First-principles data

formula	space group	system	method	valence band maximum below the vacuum level [eV]
In₂GaAs₂Sb	Imm2	(010) surface, film 6.4 angstroms in thickness	HSE06+D3(BJ)	4.86